Calculated properties

DFT-HSE06 predicts that a neutral B interstitial in SrZnB2O5 in C2 (27-atom cell) has a calculated E_LUMO − E_HOMO of 1.715 eV, a cell spin magnetic moment of 1 μB and a maximum spin magnetic moment on a single atom of 0.255 μB. DFT (LDA) gives NiCoSi4(100) surface in Pmmn (5.6 Å film) (remark: doubtful) a D(E) averaged from about 0.2 eV below to about 0.2 eV above EF of 0.493 states/eV per atom. WC predicts that a neutral H_i center in Na2CsP in Pmmn (32-atom cell, from the pure elements) (remark: doubtful: it includes the strain energy of another functional's geometry) has a formation enthalpy of 0.27 eV. DFT-PBEsol predicts that Rh6Zr5Sc(010) surface in Cmmm (20.7 Å film) has a work function of 3.97 eV. DFT-HSE06 predicts that a (110)-cut slab of AlRhFeHf (about 9 Å thick) has a net magnetization of 0.27 μB/atom. BEEF-vdW gives a neutral Pd_Li center in Pd2Li in Fd-3m (24-atom cell, Li-rich) (remark: doubtful) a formation enthalpy of 1.58 eV. PET-OMat-S (machine-learned potential) gives PtCoFe2B2 in Fmm2 (remark: without LO-TO splitting) a top zone-centre optical mode of 501 cm-1. PET-OMat-S (machine-learned potential) gives TlLa2NaSe3S in Pm a formation energy from the elements of -1.62 eV/atom. DFT (LDA) gives Mg3SSe2(100) surface in Immm (7.6 Å film) an ionization potential of 5.37 eV. PET-OMat-S (machine-learned potential) predicts that ZnAlTa10 in C2/m has a formation energy from the elements of -0.01 eV/atom. DFT-r2SCAN gives AgMo5(100) surface in P2/m (8.0 Å film) a D(E) averaged from about 0.2 eV below to about 0.2 eV above EF of 0.710 states/eV per atom. DFT-r2SCAN predicts that GaTa5Si2 in Fmmm has a lattice parameter a of 9.299 Å, a unit-cell parameter b of 9.301 Å and a c-axis length of 11.90 Å. MS0 gives diyttrium carbide(001) surface in Fd-3m (7.7 Å film) (remark: doubtful: it includes the strain energy of another functional's geometry) a surface formation energy of 0.88 J/m2. r²SCAN+rVV10 gives PdFe2Ti3(110) surface in P4/mmm (6.1 Å film) a work function of 4.51 eV. DFT-PBEsol gives GaCdCuS3 in Cm a formation energy from the elements of -0.59 eV/atom. DFT-HSE06 predicts that AlGa3SeTe5 in Cm has a volume per atom of 31.5 A^3/atom. MACE-MPA-0+D3(BJ) (machine-learned potential) gives a 2D form of LaHBr2 in P63/mmc (1 layer) a formation energy from the elements of -1.85 eV/atom. r²SCAN+rVV10 gives a neutral V_S center (site 1 of 6) in Ge3Bi2S6 in R3m (33-atom cell, from the pure elements) a formation enthalpy of 1.92 eV. DFT-r2SCAN predicts that SnInCu2(100) surface in Pmmn (6.1 Å film) has a work function of 4.22 eV. DFT (LDA) gives a neutral Vac_V center (site 9 of 9) in V9S8 in P1 (34-atom cell, V-rich) (remark: doubtful: it includes the strain energy of another functional's geometry) a formation enthalpy of 2.26 eV. MACE-MPA-0 (machine-learned potential) gives Sn4MnSe5 in I4 a bulk modulus B0 of 42 GPa. r²SCAN0 gives a neutral Ga_B center in GaInB2N4 in I-42m (72-atom cell) a calculated widest DOS gap near the Fermi level EF of 4.280 eV and a calculated E_LUMO − E_HOMO of 4.280 eV. r²SCAN+rVV10 gives Sn2Ga19P15Sb6 in Cm (far pair) (remark: doubtful) a defect–defect interaction energy (negative if attractive) of 0.075 eV. DFT-HSE06 gives a Te_Br center in Fr4ClBr3 in Pm-3m (1 in 12) a lattice parameter a of 7.470 Å, a ⟨dNN⟩ (dopant site, 6-fold coordination) of 3.847 Å and a volumetric strain based on volume per atom of 1.579 %. DFT-r2SCAN predicts that Sn2PdLa(001) surface in Cmcm (6.9 Å film) has a surface formation energy of 0.91 J/m2. HISS predicts that Cu substituting for Zn in ZrAgZn2 in P4/mmm (1 in 16) has a D(E) averaged from about 0.4 eV below to about 0.4 eV above EF of 0.425 states/eV per atom. DFT-r2SCAN predicts that a Rh_Zr center in Ruddlesden-Popper ZrBa2O4 (1 in 5) has a calculated widest DOS gap near the Fermi level EF of 2.339 eV and a calculated E_LUMO − E_HOMO of 0.000 eV. DFT-PBEsol predicts that a (101)-cut slab of Cu3YSr2O6 (about 11 Å thick (on the ordered crystal's own axes)) has a lattice parameter a of 3.763 Å, a unit-cell parameter b of 12.03 Å, a mean distance to the closest neighbouring atom of 1.998 Å and a distance between the outermost atomic planes of 9.614 Å. DFT-r2SCAN gives As substituting for Bi (9-fold site) in Ca5Bi3O in Fmmm (1 in 12) a D(E) averaged from about 0.4 eV below to about 0.4 eV above EF of 0.215 states/eV per atom. DFT-PBEsol gives HfCu2Se3(110) surface in C2/m (11.2 Å film) an ionization potential of 5.31 eV. HSE12 predicts that Bi2CaLi2Na2(11-20) surface in R-3m (7.4 Å film) has a calculated energy gap of 1.12 eV. DFT-PBEsol predicts that Ir2TbGe2 in P4/nmm has a net magnetization of 1.20 μB/atom.